Simulation summary

RPBE//rev-vdW-DF2 run on Al(C2H5)(acac) adsorbed on Al/Ni-terminated NiAl(110), acac: acetylacetonate (remark: the same calculation in rev-vdW-DF2 missed its lab check) finished: formation energy (against Al(s), CH4(g), H2O(g) and H2(g)) = 5.93 eV
r2SCAN+rVV10 run on unsupported 6-cation-layer HfO₂ (010) slab cleaved from the monoclinic P21/c phase, after replacement of 2 O with 2 NH per 26 Å² on each of the two surfaces (remark: not checked against measurements; sensitive to the arrangement of H; the k-mesh can miss a band edge) finished: ionisation energy (mean of both faces) = 5.84 eV, electron affinity (mean of both faces) = 1.48 eV, computed band gap (counting any surface states) = 4.4 eV
transition-state theory on r2SCAN-D4//ωB97M-V run on gas-phase reaction BH2(nPr) → BH3 + propene (remark: not checked against measurements; the saddle lies below the separated products) finished: log10 of the high-pressure rate constant in s⁻¹ (200 °C) = 2.3, log10 of the high-pressure rate constant in s⁻¹ (300 °C) = 4.9, log10 of the high-pressure rate constant in s⁻¹ (400 °C) = 6.7
r²SCAN run on amorphous In-Ga oxide (In:Ga = 1:1) (remark: a learned potential made the glass; sensitive to soft modes) finished: ionic part of the static dielectric constant = 9.3
ωB97M-V//ωB97X-D3(BJ) run on gas-phase dissociative electron attachment e⁻ + IrMeCl3 → IrMeCl2⁻ + Cl (remark: not checked against measurements) finished: thermochemical threshold energy at 0 K = -0.49 eV
transition-state theory on ωB97M(2)//PBE0-D3(BJ) run on gas-phase reaction SnH3(NiPr2) → SnH4 + iPrN=CMe2 (remark: not checked against measurements) finished: log10 of the high-pressure rate constant in s⁻¹ (200 °C) = -14.0, log10 of the high-pressure rate constant in s⁻¹ (300 °C) = -9.2, log10 of the high-pressure rate constant in s⁻¹ (400 °C) = -5.8
a collision-limit estimate on r2SCAN-D4//PBE0-D3(BJ) run on gas-phase reaction Si(NMe2)3(OPh) → Si(NMe2)3 + OPh (remark: not checked against measurements) finished: log10 of an upper bound on the high-pressure rate constant in s⁻¹ (200 °C) = -24.0, log10 of an upper bound on the high-pressure rate constant in s⁻¹ (300 °C) = -16.2, log10 of an upper bound on the high-pressure rate constant in s⁻¹ (400 °C) = -10.7
harmonic transition-state theory on r2SCAN+rVV10//rev-vdW-DF2 run on reaction Ru(CH3C(CH)CHC(CH2)CH3)(EtCp)* → Ru(EtCp)* + CH3C(CH)CHC(CH2)CH3* on Ru(10-15) (remark: the same calculation in rev-vdW-DF2 missed its lab check on barriers; no saddle, as the path falls straight to the products) finished: log10 of the forward rate constant in s⁻¹ (200 °C) = 2.0, log10 of the forward rate constant in s⁻¹ (300 °C) = 3.9, log10 of the forward rate constant in s⁻¹ (400 °C) = 5.2, log10 of the backward rate constant in s⁻¹ (300 °C, per site at unit coverages) = -3.7